LDA on r2SCAN+rVV10 geometries gives the 180° domain wall on the (21-30) plane in wurtzite BeO (an IDB* with a kink every 2½ cells, whose step moves those kinks, at +4% biaxial strain across the polar axis) (remark: not checked against measurements) a domain wall energy of 230.7 mJ/m² and an areal energy barrier for rigid domain-wall motion by one step of 160.2 mJ/m².

r2SCAN+rVV10 gives one H2O molecule in OSG (SiCOH) with one methyl group per three Si atoms (modeled as Si30C10O55H30) (at one cell's bottleneck, in a ring of 13 Si and 13 O atoms, centred 1.35 Å from the nearest atom of the undisturbed glass, closest contact H to O 1.80 Å, at the transition state) (remark: the glass is a bond-switching model; one of the path's saddles is unconfirmed, so the barrier may be too low; a lower path may be missing) a 7th highest harmonic vibrational wavenumber of the guest in the rigid glass of 230 cm-1 and a 8th highest harmonic vibrational wavenumber of the guest in the rigid glass of 150 cm-1.

r2SCAN+rVV10 predicts that the reaction H(g) → H(surface) on clean Ru(0001) surface after uptake of 1.3 H atoms/nm² (0.76 nm² cell) (remark: this method missed its lab check) has a mean reaction energy between zero coverage and this coverage of -3.04 eV.

r²SCAN gives Cl on O's site in amorphous InGaZnO4 (cooled at 270 K/ps) (remark: a learned potential made the glass; not checked against measurements; some of its traps are shallow in r2SCAN, and may ionise in a larger cell) a standard deviation of the (+1/-1) charge transition level over sites of 0.16 eV.

LAK ΔSCF on r2SCAN geometries gives an O atom (of a hydroxyl; neighbours In at 2.27 Å (which has 4 O), In at 2.32 Å (5 O), In at 2.34 Å (5 O); H at 0.993 Å; 0.99 Å from the defect) at interstitial H (charge -1; as a hydroxyl; nearest metals In at 2.6 Å, In at 2.7 Å, In at 2.8 Å, In at 2.8 Å and In at 3.1 Å) in amorphous In2O3 (remark: a learned potential made the glass; it may ionize in a larger cell; metals trap two of the electrons, and in HSE06 such forms are almost never as stable as charge +1; includes a lasting rearrangement of the glass; without the cell's charged background, about 0.2 eV higher per unit of positive charge) an EB(O 1s) − ⟨EB(O 1s, defect-free film)⟩ of 1.46 eV.

r²SCAN gives a C-on-O substitution adjacent to a F-on-O substitution in beta-Ga2O3 in No. 12 (charge +1, on the O site with 3 Ga at 1.84 to 1.94 Å, atom: F with 3 Ga at 1.91 to 2.26 Å, part of the defect) a F Bader charge q (ground state) of -0.79 e.

r2SCAN+rVV10 gives Ni_Se in free-standing monolayer InSe (remark: the same atoms are lower as another defect; a lower bound, as the guest's own compounds aren't counted; not checked against measurements) a neutral dopant formation energy in In-rich conditions with fcc Ni as the dopant reference of 2.54 eV and a neutral dopant formation energy in Se-rich conditions with fcc Ni as the dopant reference of 3.74 eV.

transition-state theory on r2SCAN-D4//PBE0-D3(BJ) predicts that the gas-phase reaction Ti(C5Me5)(OMe)3 + HF → TiF(OMe)3 + C5Me5H (remark: not checked against measurements; the barrier from the reactants' complex may be much higher) has a decadic logarithm of the rate per molecule (s⁻¹) at T = 200 °C with 100 Pa of the co-reactant of -2.8, a decadic logarithm of the rate per molecule (s⁻¹) at T = 300 °C with 100 Pa of the co-reactant of -1.9 and a decadic logarithm of the rate per molecule (s⁻¹) at T = 400 °C with 100 Pa of the co-reactant of -1.2.